Within r²SCAN, SrCaIn4O8 (R3m) (at 600 kelvin) is found to have a lattice thermal conductivity κL of an individual 100 nm crystallite along the a axis of 2.2 W/(m K), a b-axis lattice thermal conductivity of a single 100 nm grain of 2.2 W/(m K) and a grain-interior phonon thermal conductivity parallel to c at 100 nm grain size of 2.1 W/(m K).

Holes in the valence band of beta-indium monoselenide (P63/mmc) was studied in PBEsol on HSE06 bands+SOC, where its 300 K drift mobility equals 120 cm² V⁻¹ s⁻¹, its μw (300 K) equals 62 cm² V⁻¹ s⁻¹, its carrier diffusion coefficient at 300 K equals 3.1 cm²/s, its transport relaxation time τ at 300 K equals 26 fs, its acoustic phonon contribution to resistivity (to the nearest 5%) equals 5 and its m*_cond(300 K) equals 0.38 m_0.